We ran r2SCAN meta-GGA on SrCu2Al (P63/mmc, hexagonal) and found that its optical dielectric constant (real part, 633 nm) is -8.9 and its ε_2 at 633 nm is 8.6.
When SrSb2O4 (C2/m) is calculated with r2SCAN+rVV10, the 11 component of the elastic stiffness tensor in Voigt notation is 45.0 GPa, the 12 component of the elastic stiffness tensor in Voigt notation is 13.1 GPa, the 13 component of the elastic stiffness tensor in Voigt notation is 5.8 GPa, the 22 component of the elastic stiffness tensor in Voigt notation is 141 GPa, the 23 component of the elastic stiffness tensor in Voigt notation is 18.4 GPa and the 33 component of the elastic stiffness tensor in Voigt notation is 26.8 GPa.
When RbLi2Br3 (Immm, orthorhombic) is calculated with r2SCAN+rVV10, the atomic volume is 26.9 A^3/atom.
We ran r2SCAN+rVV10 on the 155Gd Mössbauer spectrum of GdScS2I2 (Pmm2) and found that its gadolinium isomer shift δ_IS (rel. to source in SmPd3 matrix) is 0.49 mm/s, its quadrupole coupling eQV_zz at the Gd site is -1.21 mm/s, its EFG V_zz (Gd) is -2.75 ×10²¹ V/m² and its η of the EFG at Gd is 0.10.